Relaxed structures from a DFT study of CH2 adsorbed on Co/Si-terminated CoSi(100) precovered with 6.8 CH3 per nm²

They can include metastable forms and reference structures, such as a clean host or a free molecule. Learned potentials proposed many of the starting structures, and made any amorphous part.

A slab (C9Co48H26Si48), relaxed in rev-vdW-DF2 with the first 48 atoms held:
131
Lattice="12.4992 0 0 -3.1248 9.3744 0 0 0 25" pbc="T T F"
Co 0 2.219 6
Co 6.25 2.219 6
Co 3.125 5.344 6
Co 9.374 5.344 6
Co 0 8.469 6
Co 6.25 8.469 6
Si 0.983 0 6.055
Si 7.232 0 6.055
Si 4.107 3.125 6.055
Si 10.357 3.125 6.055
Si 0.983 6.25 6.055
Si 7.232 6.25 6.055
Si 4.687 0.58 6.874
Si 10.937 0.58 6.874
Co 2.468 1.562 6.929
Co 8.718 1.562 6.929
Si 1.562 3.704 6.874
Si 7.812 3.704 6.874
Co -0.657 4.687 6.929
Co 5.593 4.687 6.929
Si -1.562 6.829 6.874
Si 4.687 6.829 6.874
Co 2.468 7.812 6.929
Co 8.718 7.812 6.929
Co 4.687 2.468 8.21
Co 10.937 2.468 8.21
Co 1.562 5.593 8.21
Co 7.812 5.593 8.21
Co -1.562 8.718 8.21
Co 4.687 8.718 8.21
Si 0.58 1.562 8.264
Si 6.829 1.562 8.264
Si 3.704 4.687 8.264
Si 9.954 4.687 8.264
Si 0.58 7.812 8.264
Si 6.829 7.812 8.264
Co 5.344 0 9.139
Co 11.594 0 9.139
Si 3.125 0.983 9.084
Si 9.374 0.983 9.084
Co 2.219 3.125 9.139
Co 8.469 3.125 9.139
Si 0 4.107 9.084
Si 6.25 4.107 9.084
Co -0.906 6.25 9.139
Co 5.344 6.25 9.139
Si 3.125 7.232 9.084
Si 9.374 7.232 9.084
Co 0.012 2.241 10.406
Co 6.28 2.251 10.413
Co 3.137 5.344 10.422
Co 9.388 5.344 10.421
Co 0.022 8.468 10.405
Co 6.274 8.487 10.411
Si 7.235 0.014 10.472
Si 4.108 3.134 10.481
Si 10.351 3.135 10.496
Si 0.98 6.219 10.509
Si 7.231 6.223 10.506
Si -2.141 9.371 10.461
Si 4.719 0.544 11.292
Si 10.964 0.566 11.297
Co 2.479 1.515 11.325
Si 1.571 3.682 11.336
Si -1.546 6.798 11.308
Si 4.696 6.806 11.304
Co 2.485 7.748 11.339
Co 8.741 7.747 11.341
Co 8.705 1.567 11.398
Si 7.828 3.681 11.368
Co -0.636 4.656 11.367
Co 5.604 4.663 11.388
Co 4.713 2.446 12.52
Co -1.531 8.721 12.515
Co 4.71 8.718 12.518
Co 10.943 2.473 12.561
Co 1.597 5.583 12.627
Co 7.851 5.555 12.611
Si 6.839 7.789 12.746
Si 0.556 1.595 12.758
Si 6.827 1.601 12.822
Si 3.72 4.679 12.829
Si 10 4.665 12.848
Si 0.578 7.8 12.761
Co 2.276 3.029 13.388
Co 2.245 9.3 13.386
Co 8.515 9.293 13.369
Si 9.508 0.834 13.531
Si 3.251 0.884 13.537
Co -0.843 6.178 13.479
Co 5.398 6.217 13.474
Si 3.253 7.174 13.586
Si 9.53 7.175 13.587
Co 8.484 3.135 13.683
Si 0.13 4.029 13.773
Si 6.3 4.036 13.765
C 8.787 1.586 15.026
H 2.194 9.074 15.143
H 8.481 9.084 15.134
C 2.625 1.57 15.226
H 2.294 2.667 15.212
C 2.659 8.013 15.221
C 8.937 8.02 15.219
C 8.553 4.137 15.438
H 8.154 5.159 15.397
C -0.65 6.624 15.417
C 5.592 6.756 15.384
H 7.839 1.242 15.462
C 5.574 3.612 15.503
H 4.486 3.757 15.502
H 5.594 7.845 15.541
H 1.771 1.017 15.639
C -0.171 3.538 15.61
H 9.631 4.204 15.64
H -0.628 7.711 15.592
H -0.17 2.441 15.693
H 5.797 2.555 15.72
H 1.88 7.441 15.739
H 9.507 1.86 15.809
H 0.287 6.189 15.79
H 6.538 6.342 15.759
H 8.159 7.467 15.756
H 3.47 1.569 15.931
H -2.688 8.168 15.866
H 3.524 8.168 15.875
H -1.12 3.918 16.007
H -1.481 6.19 15.995
H 4.773 6.308 15.968
H 0.64 3.947 16.233
H 8.078 3.595 16.264
H 6.011 4.244 16.285

A slab (C9Co48H26Si48), relaxed in rev-vdW-DF2 with the first 48 atoms held:
131
Lattice="12.4992 0 0 -3.1248 9.3744 0 0 0 25" pbc="T T F"
Co 0 2.219 6
Co 6.25 2.219 6
Co 3.125 5.344 6
Co 9.374 5.344 6
Co 0 8.469 6
Co 6.25 8.469 6
Si 0.983 0 6.055
Si 7.232 0 6.055
Si 4.107 3.125 6.055
Si 10.357 3.125 6.055
Si 0.983 6.25 6.055
Si 7.232 6.25 6.055
Si 4.687 0.58 6.874
Si 10.937 0.58 6.874
Co 2.468 1.562 6.929
Co 8.718 1.562 6.929
Si 1.562 3.704 6.874
Si 7.812 3.704 6.874
Co -0.657 4.687 6.929
Co 5.593 4.687 6.929
Si -1.562 6.829 6.874
Si 4.687 6.829 6.874
Co 2.468 7.812 6.929
Co 8.718 7.812 6.929
Co 4.687 2.468 8.21
Co 10.937 2.468 8.21
Co 1.562 5.593 8.21
Co 7.812 5.593 8.21
Co -1.562 8.718 8.21
Co 4.687 8.718 8.21
Si 0.58 1.562 8.264
Si 6.829 1.562 8.264
Si 3.704 4.687 8.264
Si 9.954 4.687 8.264
Si 0.58 7.812 8.264
Si 6.829 7.812 8.264
Co 5.344 0 9.139
Co 11.594 0 9.139
Si 3.125 0.983 9.084
Si 9.374 0.983 9.084
Co 2.219 3.125 9.139
Co 8.469 3.125 9.139
Si 0 4.107 9.084
Si 6.25 4.107 9.084
Co -0.906 6.25 9.139
Co 5.344 6.25 9.139
Si 3.125 7.232 9.084
Si 9.374 7.232 9.084
Co 0.026 2.218 10.398
Co 6.273 2.245 10.408
Co 3.143 5.36 10.415
Co 9.386 5.363 10.413
Co 0.019 8.464 10.424
Co 6.261 8.466 10.427
Si 4.111 3.138 10.477
Si 10.358 3.129 10.465
Si 0.977 6.246 10.494
Si 7.225 6.247 10.512
Si -2.135 9.356 10.481
Si 4.103 9.357 10.499
Si 4.709 0.547 11.301
Si 10.952 0.56 11.291
Co 2.488 1.51 11.332
Co 8.727 1.512 11.332
Si 1.577 3.673 11.303
Si 7.834 3.691 11.317
Co -0.645 4.644 11.33
Si 4.69 6.821 11.336
Co 8.747 7.792 11.34
Co 5.608 4.672 11.405
Si -1.552 6.791 11.357
Co 2.487 7.771 11.367
Co 4.714 2.449 12.515
Co 10.965 2.46 12.512
Co 1.556 5.565 12.557
Co 7.842 5.606 12.609
Co -1.525 8.726 12.571
Co 4.699 8.728 12.602
Si 0.573 1.569 12.759
Si 6.819 1.575 12.767
Si 3.705 4.72 12.794
Si 9.971 4.663 12.783
Si 0.609 7.792 12.828
Si 6.855 7.844 12.836
Co 2.284 3.048 13.369
Co 8.515 3.045 13.381
Co -0.868 6.154 13.465
Co 5.415 6.253 13.473
Co 2.281 9.285 13.471
Co 8.491 9.32 13.473
Si 3.266 0.906 13.563
Si 9.506 0.929 13.588
Si 0.138 3.983 13.646
Si 9.291 7.236 13.635
Si 6.412 4.032 13.669
Si 3.183 7.116 13.767
C -2.065 6.624 14.946
H 2.272 2.785 15.144
C 2.617 1.684 15.203
C 8.885 1.724 15.231
H 8.519 2.818 15.163
C 5.728 7.031 15.284
C 5.494 0.206 15.441
C 11.721 0.119 15.471
C -0.294 3.902 15.525
C 5.944 3.889 15.526
H 10.098 5.742 15.508
C 2.609 6.558 15.523
H 6.797 6.943 15.536
H 5.401 8.062 15.481
H 1.763 1.148 15.636
H 2.842 5.489 15.647
H 1.519 6.687 15.603
H -1.62 7.402 15.585
H 8.051 1.189 15.7
H 11.694 1.185 15.731
H 5.377 1.265 15.688
H 11.123 3.807 15.684
H 4.879 4.072 15.729
H -2.952 9.067 15.822
H 3.345 9.239 15.819
H 3.444 1.732 15.923
H 9.732 1.793 15.926
H 6.2 2.879 15.874
H 5.15 6.355 15.929
H 0.208 3.024 15.959
H 0.066 4.8 16.047
H 1.583 9.011 15.96
H 7.782 8.978 16.001
H 6.55 4.613 16.09
H 3.09 7.133 16.325

A slab (C9Co48H26Si48), relaxed in rev-vdW-DF2 with the first 48 atoms held:
131
Lattice="12.4992 0 0 -3.1248 9.3744 0 0 0 25" pbc="T T F"
Co 0 2.219 6
Co 6.25 2.219 6
Co 3.125 5.344 6
Co 9.374 5.344 6
Co 0 8.469 6
Co 6.25 8.469 6
Si 0.983 0 6.055
Si 7.232 0 6.055
Si 4.107 3.125 6.055
Si 10.357 3.125 6.055
Si 0.983 6.25 6.055
Si 7.232 6.25 6.055
Si 4.687 0.58 6.874
Si 10.937 0.58 6.874
Co 2.468 1.562 6.929
Co 8.718 1.562 6.929
Si 1.562 3.704 6.874
Si 7.812 3.704 6.874
Co -0.657 4.687 6.929
Co 5.593 4.687 6.929
Si -1.562 6.829 6.874
Si 4.687 6.829 6.874
Co 2.468 7.812 6.929
Co 8.718 7.812 6.929
Co 4.687 2.468 8.21
Co 10.937 2.468 8.21
Co 1.562 5.593 8.21
Co 7.812 5.593 8.21
Co -1.562 8.718 8.21
Co 4.687 8.718 8.21
Si 0.58 1.562 8.264
Si 6.829 1.562 8.264
Si 3.704 4.687 8.264
Si 9.954 4.687 8.264
Si 0.58 7.812 8.264
Si 6.829 7.812 8.264
Co 5.344 0 9.139
Co 11.594 0 9.139
Si 3.125 0.983 9.084
Si 9.374 0.983 9.084
Co 2.219 3.125 9.139
Co 8.469 3.125 9.139
Si 0 4.107 9.084
Si 6.25 4.107 9.084
Co -0.906 6.25 9.139
Co 5.344 6.25 9.139
Si 3.125 7.232 9.084
Si 9.374 7.232 9.084
Co 0.011 2.235 10.403
Co 6.283 2.225 10.418
Co 9.4 5.349 10.411
Co 3.125 5.362 10.412
Co 0.029 8.473 10.413
Co 6.261 8.487 10.417
Si 4.11 3.123 10.468
Si 10.353 3.127 10.494
Si 0.973 6.242 10.51
Si 7.235 6.238 10.48
Si -2.138 9.369 10.472
Si 4.105 9.365 10.513
Si 4.717 0.557 11.304
Si 10.956 0.563 11.301
Co 2.495 1.509 11.328
Si 1.56 3.679 11.32
Si 7.847 3.671 11.338
Co 5.614 4.64 11.33
Si -1.537 6.806 11.313
Si 4.688 6.804 11.32
Co 8.743 7.753 11.34
Co 8.709 1.55 11.414
Co -0.654 4.66 11.361
Co 2.476 7.778 11.374
Co 4.737 2.477 12.528
Co -1.508 8.725 12.533
Co 10.945 2.472 12.561
Co 1.55 5.571 12.598
Co 7.867 5.559 12.55
Co 4.699 8.689 12.603
Si 3.675 4.72 12.742
Si 0.564 1.598 12.762
Si 6.855 1.571 12.831
Si 9.995 4.661 12.845
Si 0.617 7.795 12.838
Si 6.827 7.778 12.763
Co 2.286 3.042 13.365
Co 5.382 6.167 13.39
Co 8.527 9.302 13.36
Si 9.512 0.814 13.547
Co -0.867 6.188 13.488
Co 2.279 9.327 13.471
Si 3.268 0.903 13.553
Si 6.33 4.042 13.59
Si 9.516 7.178 13.57
Co 8.483 3.137 13.694
Si 3.239 7.153 13.744
Si 0.132 4.021 13.751
C 8.919 1.641 15.052
H 2.256 2.746 15.147
H 8.425 9.047 15.124
C 2.602 1.65 15.198
C 5.534 4.756 15.2
H 5.253 5.872 15.171
C 8.808 7.955 15.194
C 5.574 0.45 15.396
C 8.547 4.134 15.447
H 8.204 5.173 15.356
C -0.763 6.654 15.425
H 4.613 4.231 15.483
H 1.74 1.105 15.608
H 8.01 1.343 15.581
H 5.545 1.537 15.57
C -0.175 3.575 15.596
C 2.858 6.762 15.587
H 7.949 7.408 15.607
H -0.76 7.74 15.605
H -0.173 2.481 15.709
H 9.603 4.146 15.744
H 2.831 5.671 15.727
H 6.533 0.056 15.757
H 9.707 1.942 15.754
H 0.171 6.228 15.807
H 3.418 1.687 15.931
H 1.9 7.186 15.906
H 9.613 8.025 15.938
H -1.124 3.967 15.979
H 6.261 4.724 16.02
H -1.602 6.204 15.979
H 1.642 9.349 15.972
H 7.977 3.623 16.235
H 0.635 4.002 16.209
H 3.652 7.189 16.221

A slab (C9Co48H26Si48), relaxed in rev-vdW-DF2 with the first 48 atoms held:
131
Lattice="12.4992 0 0 -3.1248 9.3744 0 0 0 25" pbc="T T F"
Co 0 2.219 6
Co 6.25 2.219 6
Co 3.125 5.344 6
Co 9.374 5.344 6
Co 0 8.469 6
Co 6.25 8.469 6
Si 0.983 0 6.055
Si 7.232 0 6.055
Si 4.107 3.125 6.055
Si 10.357 3.125 6.055
Si 0.983 6.25 6.055
Si 7.232 6.25 6.055
Si 4.687 0.58 6.874
Si 10.937 0.58 6.874
Co 2.468 1.562 6.929
Co 8.718 1.562 6.929
Si 1.562 3.704 6.874
Si 7.812 3.704 6.874
Co -0.657 4.687 6.929
Co 5.593 4.687 6.929
Si -1.562 6.829 6.874
Si 4.687 6.829 6.874
Co 2.468 7.812 6.929
Co 8.718 7.812 6.929
Co 4.687 2.468 8.21
Co 10.937 2.468 8.21
Co 1.562 5.593 8.21
Co 7.812 5.593 8.21
Co -1.562 8.718 8.21
Co 4.687 8.718 8.21
Si 0.58 1.562 8.264
Si 6.829 1.562 8.264
Si 3.704 4.687 8.264
Si 9.954 4.687 8.264
Si 0.58 7.812 8.264
Si 6.829 7.812 8.264
Co 5.344 0 9.139
Co 11.594 0 9.139
Si 3.125 0.983 9.084
Si 9.374 0.983 9.084
Co 2.219 3.125 9.139
Co 8.469 3.125 9.139
Si 0 4.107 9.084
Si 6.25 4.107 9.084
Co -0.906 6.25 9.139
Co 5.344 6.25 9.139
Si 3.125 7.232 9.084
Si 9.374 7.232 9.084
Co 0.014 2.223 10.418
Co 6.267 2.229 10.411
Co 9.402 5.349 10.405
Co 3.136 5.352 10.41
Co 0.006 8.478 10.412
Co 6.261 8.485 10.409
Si 0.98 0.002 10.499
Si 7.224 0.001 10.498
Si 4.1 3.098 10.525
Si 10.363 3.096 10.513
Si 0.984 6.245 10.481
Si 7.232 6.251 10.465
Si 4.644 0.587 11.308
Si 10.947 0.557 11.34
Co 2.47 1.547 11.328
Co 8.761 1.532 11.342
Si 1.583 3.663 11.328
Si 7.835 3.679 11.301
Co 5.606 4.618 11.348
Si -1.529 6.802 11.307
Si 4.685 6.794 11.314
Co 8.749 7.768 11.341
Co -0.636 4.625 11.351
Co 2.471 7.784 11.352
Co 1.581 5.569 12.541
Co 7.848 5.596 12.511
Co 4.813 2.461 12.649
Co 10.988 2.453 12.643
Co -1.514 8.725 12.593
Co 4.7 8.7 12.562
Si 6.804 7.836 12.743
Si 6.956 1.558 12.799
Si 3.688 4.688 12.778
Si 9.958 4.682 12.754
Si 0.594 7.793 12.785
Si 0.608 1.542 12.861
Co 2.298 9.367 13.346
Co -0.886 6.173 13.409
Co 5.386 6.177 13.374
Co 8.499 9.278 13.404
Co 2.228 2.996 13.544
Co 8.551 3.065 13.478
Si 0.116 4.036 13.605
Si 6.422 4.064 13.585
Si 9.498 7.14 13.558
Si 3.243 7.205 13.713
Si 9.493 0.911 13.786
Si 2.661 0.737 14.187
C 4.448 1.373 14.324
H 5.199 0.537 14.852
H -0.999 5.926 15.146
H 5.368 5.932 15.146
H 4.558 2.085 15.156
C 5.764 4.848 15.222
C -0.516 4.871 15.228
C 8.769 7.737 15.237
H 8.443 8.835 15.24
C 8.687 3.476 15.431
C 2.172 3.305 15.523
H 7.882 7.167 15.544
C 9.015 0.388 15.577
H 8.688 4.561 15.615
C 2.808 7.053 15.58
H -1.302 4.289 15.725
H 4.931 4.296 15.679
H 2.179 4.385 15.709
H 5.963 8.669 15.668
H 7.983 0.691 15.807
H 9.629 3.055 15.81
H 1.727 7.162 15.754
C 2.232 0.125 15.94
H 6.593 4.942 15.936
H 0.325 5.036 15.91
H 3.092 2.888 15.964
H 7.862 3.018 15.999
H 3.142 6.095 16.003
H 9.546 7.692 16.013
H -0.718 8.414 16.006
H 1.32 2.864 16.061
H 3.332 7.865 16.111
H 1.181 0.326 16.19
H 9.691 0.857 16.31
H 2.869 0.63 16.68

A slab (C9Co48H26Si48), relaxed in rev-vdW-DF2 with the first 48 atoms held:
131
Lattice="12.4992 0 0 -3.1248 9.3744 0 0 0 25" pbc="T T F"
Co 0 2.219 6
Co 6.25 2.219 6
Co 3.125 5.344 6
Co 9.374 5.344 6
Co 0 8.469 6
Co 6.25 8.469 6
Si 0.983 0 6.055
Si 7.232 0 6.055
Si 4.107 3.125 6.055
Si 10.357 3.125 6.055
Si 0.983 6.25 6.055
Si 7.232 6.25 6.055
Si 4.687 0.58 6.874
Si 10.937 0.58 6.874
Co 2.468 1.562 6.929
Co 8.718 1.562 6.929
Si 1.562 3.704 6.874
Si 7.812 3.704 6.874
Co -0.657 4.687 6.929
Co 5.593 4.687 6.929
Si -1.562 6.829 6.874
Si 4.687 6.829 6.874
Co 2.468 7.812 6.929
Co 8.718 7.812 6.929
Co 4.687 2.468 8.21
Co 10.937 2.468 8.21
Co 1.562 5.593 8.21
Co 7.812 5.593 8.21
Co -1.562 8.718 8.21
Co 4.687 8.718 8.21
Si 0.58 1.562 8.264
Si 6.829 1.562 8.264
Si 3.704 4.687 8.264
Si 9.954 4.687 8.264
Si 0.58 7.812 8.264
Si 6.829 7.812 8.264
Co 5.344 0 9.139
Co 11.594 0 9.139
Si 3.125 0.983 9.084
Si 9.374 0.983 9.084
Co 2.219 3.125 9.139
Co 8.469 3.125 9.139
Si 0 4.107 9.084
Si 6.25 4.107 9.084
Co -0.906 6.25 9.139
Co 5.344 6.25 9.139
Si 3.125 7.232 9.084
Si 9.374 7.232 9.084
Co 0.025 2.238 10.403
Co 6.272 2.224 10.405
Co 3.132 5.358 10.415
Co 9.373 5.355 10.429
Co 0.017 8.468 10.418
Co 6.263 8.466 10.422
Si 4.108 3.127 10.469
Si 10.36 3.13 10.473
Si 0.977 6.247 10.504
Si 7.223 6.236 10.539
Si -2.139 9.364 10.48
Si 4.104 9.352 10.504
Si 4.707 0.544 11.303
Si 10.96 0.553 11.296
Co 2.483 1.514 11.327
Co 8.735 1.498 11.336
Si 1.579 3.684 11.319
Si 7.838 3.667 11.317
Si -1.563 6.813 11.329
Si 4.676 6.824 11.302
Co 5.623 4.63 11.358
Co -0.636 4.666 11.355
Co 2.487 7.776 11.356
Co 8.742 7.783 11.36
Co 4.708 2.45 12.512
Co 10.969 2.447 12.519
Co 1.561 5.582 12.592
Co -1.508 8.746 12.566
Co 4.72 8.73 12.621
Co 7.829 5.521 12.69
Si 0.576 1.582 12.765
Si 6.819 1.561 12.765
Si 10.016 4.641 12.766
Si 3.689 4.716 12.771
Si 0.637 7.798 12.844
Si 6.851 7.867 12.795
Co 5.383 6.213 13.295
Co 2.278 3.047 13.383
Co 8.51 3.022 13.397
Co -0.88 6.227 13.469
Co 2.283 9.291 13.479
Co 8.535 9.298 13.483
Si 3.269 0.905 13.572
Si 9.531 0.92 13.592
Si 6.338 3.983 13.621
Si 9.494 7.214 13.637
Si 0.144 4.032 13.696
Si 3.253 7.159 13.768
C 8.362 6.119 14.614
C 2.612 1.669 15.216
C 8.914 1.712 15.238
H 2.239 2.759 15.164
H 8.449 2.767 15.17
H 8.843 5.332 15.212
H 7.537 6.58 15.175
C 5.561 0.306 15.433
C 5.784 4.202 15.447
C -0.893 6.87 15.366
C -0.315 3.775 15.542
H -1.039 7.947 15.534
C 8.55 9.33 15.496
H 1.766 1.113 15.643
H 5.544 1.388 15.628
C 3.017 6.635 15.605
H 8.132 1.124 15.736
H 4.88 3.615 15.66
H 11.124 3.982 15.746
H 5.553 5.261 15.668
H 3.039 5.538 15.675
H 0.12 6.604 15.705
H 11.643 0.999 15.834
H -0.093 2.737 15.826
H 3.385 9.273 15.808
H 3.437 1.723 15.939
H 9.775 1.85 15.904
H 7.69 8.798 15.931
H 9.463 8.867 15.899
H -1.631 6.318 15.969
H 2.067 7.002 16.016
H 1.617 9.204 15.993
H 6.591 3.898 16.132
H 0.301 4.447 16.159
H 3.833 7.051 16.218

A slab (C8Co48H24Si48), relaxed in rev-vdW-DF2 with the first 48 atoms held:
128
Lattice="12.4992 0 0 -3.1248 9.3744 0 0 0 25" pbc="T T F"
Co 0 2.219 6
Co 6.25 2.219 6
Co 3.125 5.344 6
Co 9.374 5.344 6
Co 0 8.469 6
Co 6.25 8.469 6
Si 0.983 0 6.055
Si 7.232 0 6.055
Si 4.107 3.125 6.055
Si 10.357 3.125 6.055
Si 0.983 6.25 6.055
Si 7.232 6.25 6.055
Si 4.687 0.58 6.874
Si 10.937 0.58 6.874
Co 2.468 1.562 6.929
Co 8.718 1.562 6.929
Si 1.562 3.704 6.874
Si 7.812 3.704 6.874
Co -0.657 4.687 6.929
Co 5.593 4.687 6.929
Si -1.562 6.829 6.874
Si 4.687 6.829 6.874
Co 2.468 7.812 6.929
Co 8.718 7.812 6.929
Co 4.687 2.468 8.21
Co 10.937 2.468 8.21
Co 1.562 5.593 8.21
Co 7.812 5.593 8.21
Co -1.562 8.718 8.21
Co 4.687 8.718 8.21
Si 0.58 1.562 8.264
Si 6.829 1.562 8.264
Si 3.704 4.687 8.264
Si 9.954 4.687 8.264
Si 0.58 7.812 8.264
Si 6.829 7.812 8.264
Co 5.344 0 9.139
Co 11.594 0 9.139
Si 3.125 0.983 9.084
Si 9.374 0.983 9.084
Co 2.219 3.125 9.139
Co 8.469 3.125 9.139
Si 0 4.107 9.084
Si 6.25 4.107 9.084
Co -0.906 6.25 9.139
Co 5.344 6.25 9.139
Si 3.125 7.232 9.084
Si 9.374 7.232 9.084
Co 0.025 2.222 10.407
Co 6.271 2.242 10.411
Co 3.147 5.361 10.415
Co 9.381 5.354 10.414
Co 0.026 8.471 10.42
Co 6.26 8.467 10.425
Si 4.109 3.134 10.48
Si 10.36 3.119 10.468
Si 7.221 6.243 10.506
Si 0.984 6.254 10.484
Si -2.131 9.36 10.483
Si 4.103 9.356 10.504
Si 4.706 0.549 11.311
Si 10.962 0.545 11.31
Co 2.484 1.511 11.345
Co 8.738 1.501 11.34
Si 1.585 3.671 11.306
Si 7.832 3.681 11.316
Co -0.651 4.648 11.341
Si -1.539 6.809 11.324
Si 4.691 6.821 11.337
Co 8.738 7.794 11.314
Co 5.602 4.668 11.403
Co 2.487 7.779 11.369
Co 10.974 2.449 12.527
Co 4.709 2.458 12.527
Co 1.567 5.576 12.538
Co 7.828 5.595 12.606
Co -1.498 8.73 12.586
Co 4.714 8.725 12.608
Si 0.571 1.538 12.769
Si 6.821 1.573 12.768
Si 3.694 4.707 12.797
Si 9.949 4.665 12.754
Si 6.877 7.821 12.844
Si 0.614 7.784 12.863
Co 8.527 3.036 13.379
Co 2.233 3.055 13.409
Co -0.928 6.181 13.452
Co 5.413 6.245 13.468
Si 9.464 7.17 13.473
Co 8.536 9.243 13.524
Co 2.283 9.292 13.479
Si 3.274 0.92 13.579
Si 9.529 0.907 13.595
Si 0.108 4.025 13.562
Si 6.409 4.014 13.668
Si 3.188 7.127 13.762
C 2.601 1.676 15.218
C 8.928 1.719 15.236
H 2.148 2.742 15.164
H 8.546 2.807 15.16
C -0.563 4.712 15.241
H -0.975 5.789 15.247
C 5.753 7.022 15.277
C 11.78 0.095 15.51
C 5.482 0.206 15.453
C 5.966 3.87 15.532
C 2.636 6.563 15.523
H 6.824 6.948 15.52
H 5.412 8.047 15.483
H 11.112 4.107 15.642
H 2.856 5.491 15.639
H 1.553 6.717 15.63
H 1.794 1.08 15.662
H 8.109 1.181 15.729
H 11.854 1.171 15.735
H 5.353 1.263 15.701
H 4.902 4.051 15.744
H 3.339 9.251 15.823
H 3.428 1.792 15.93
H 9.789 1.806 15.912
H 6.229 2.861 15.876
H 5.187 6.332 15.918
H -2.936 8.968 15.88
H 0.274 4.755 15.954
H 1.581 9.002 15.976
H 7.793 9.05 16.048
H 6.576 4.596 16.089
H 3.147 7.129 16.313
